Computed values

HSE06 (partly with r2SCAN force constants) + T-matrix gives Hf on Zn's site in ZnInGaO4 (R3m) (ordered model, charge +2) (remark: not checked against measurements; the defect's scattering is probably a little low; a charged defect's resonance can depend on the cell's size; the real, disordered material conducts heat much less well) a lowest resonance frequency of phonon scattering from scattering phase shifts, sharp and broad resonances alike of 4.0 THz.

HSE06 (partly with r2SCAN force constants) + T-matrix predicts that P on N's site in wurtzite AlN (P63mc) (neutral) (remark: not checked against measurements) has a lowest resonance frequency of phonon scattering from scattering phase shifts, sharp and broad resonances alike of 5.4 THz.